Simulation summary

La2Fe2I (P6_3/mmc); r²SCAN+rVV10; electric field gradient V_zz at La: 2.62 ×10²¹ V/m²; η_Q(La): 0.88; absolute value of the nuclear quadrupole coupling constant of lanthanum: 13.1 MHz; highest ν_NQR(La): 2.57 MHz; electric field gradient V_zz at Fe: -4.55 ×10²¹ V/m²; η_Q(Fe): 0.49